First-principles data

formula & space group & case & method & remark & net μ_spin per cell [μB] & maximum local spin moment [μB] \\
\hline
As4 Ga2 In3 P1 & Cm, no. 8 & neutral As monovacancy (V(As)) (site 2 of 4), 30-atom cell & DFT-PBE & doubtful & 0.425 & 0.040 \\
Mg7 O8 Zn1 & Cmmm, no. 65 & N-for-O substitution (N(O)) (site 3 of 4), 1 in 16 & DFT-PBE & - & 1 & 0.654 \\
Al1 Ba2 Nb1 O6 & P4/mmm, no. 123 & neutral O monovacancy (V(O)) (next to 2 Nb), 30-atom cell & DFT-PBE & doubtful: the moment doesn't fit the electron count, so bands are partly filled on this k-mesh & 1.25 & 0.096 \\
Ca4Al6O13 & I-43m & N substituting for O (3-fold site), 7.69% N & DFT-PBE & - & 0.999 & 0.541 \\